Task: estimate the HISS result for hafnium tin platinum selenide (HfSnPt₂Se₈) (space group P2/m).
Answer: calculated direct gap Eg,dir 1.608 eV